Simulation summary

Q: What does r2SCAN+rVV10 give for NiF2 in R-3m (remark: the magnetic order is undecided)?
A: The net moment is 0.00 μB/atom.

Q: What does PBE give for the barium tantalum oxide BaTa2O6 in #190?
A: The net moment is 0.00 μB/atom.

Q: What does PBE give for ScBC5 in #26?
A: The net moment is 0.00 μB/atom.

Q: What does r²SCAN give for Sm4Sc22Au7 in R-3 (remark: 4f moments left out; the magnetic order is undecided)?
A: The net moment is 0.05 μB/atom.

Q: What does HSE06 give for ZnHf(BO3)2 in #148?
A: The net moment is 0.00 μB/atom.

Q: What does r²SCAN give for Cs3Co2O5 in C2/m?
A: The net moment is 0.00 μB/atom.

Task: estimate the r²SCAN result for the tantalum chromium phosphide TaCrP in #189.
Answer: net moment 0.14 μB/atom

Q: What does r²SCAN give for the magnesium iron boride MgFeB4 in #55?
A: The net moment is 0.00 μB/atom.

Q: What does r2SCAN+rVV10 give for CoTeBr in #156?
A: The net moment is 0.00 μB/atom.

Task: estimate the r²SCAN result for the niobium nitride Nb3N5 in #12.
Answer: net moment 0.00 μB/atom

Q: What does HSE06+D3 give for BaICl in P63/mmc?
A: The net moment is 0.00 μB/atom.

Task: estimate the HSEsol result for zinc-blende AgBr.
Answer: net moment 0.00 μB/atom

Task: estimate the r2SCAN+rVV10 result for the cesium vanadium antimonide Cs2VSb2 in #72.
Answer: net moment 0.00 μB/atom

Q: What does r2SCAN+U give for the rubidium iron palladium fluoride RbFePdF6 in #129?
A: The net moment is 0.33 μB/atom.

Q: What does r²SCAN give for CaI2 in P42/m?
A: The net moment is 0.00 μB/atom.

Q: What does r²SCAN give for K2HAsO4 in #4?
A: The net moment is 0.00 μB/atom.